First-principles data

Compound & Symmetry & Case & Functional & Remark & Result & experiment \\
\hline
beta-Si$_3$N$_4$ & - & - & HSE06 & - & calculated minimum direct energy gap 6.00 eV & Si3N4 (γ, spinel, Fd-3m): band gap = 5.05 eV (direct) \\
NbV$_5$C$_3$ & C2/m & - & r2SCAN & - & V/N 11.6 Å3/atom & - \\
La$_3$TiO$_6$ & P2$_1$/m & - & r²SCAN+U & - & ΔE$_f$ -3.64 eV atom⁻¹ & - \\
ErMo$_3$ & Fm$\bar{3}$m & - & r2SCAN & - & ΔE$_f$ 0.32 eV atom⁻¹ & - \\
RhVS$_4$ & Pnma & - & r²SCAN+rVV10 & the magnetic order is undecided & site magnetic moment (max.) 1.60 μ_B; μ_0M_s 0.23 T; abs((N_↑ − N_↓)/(N_↑ + N_↓)) at E$_F$ 7 %; ferromagnetic stabilization energy relative to the lowest competing magnetic order 1 meV per magnetic atom & - \\
ordered LuFe$_2$Ge$_{0.5}$Si$_{0.5}$C & Amm2 & double counting: fixed, bands: pbesol, kelvin: 300 & PBEsol+DMFT at 300 K with a fixed double counting & - & smaller of the magnetic-ion shares of the valence and conduction band edge states in DMFT, taken as 0 when no gap exists or a wide band sets it 0.00 % & - \\
CoSbO$_2$(PO$_4$) & P2$_1$/c & - & r²SCAN+U+rVV10 & the magnetic order is undecided & site magnetic moment (max.) 2.61 μ_B; μ_0M_s 0.00 T; ferromagnetic stabilization energy relative to the lowest competing magnetic order -1 meV per magnetic atom & - \\
GaTiSbO$_6$ & P4$_2$nm & (100) surface & r2SCAN & - & surface energy 1.20 J m-2 & - \\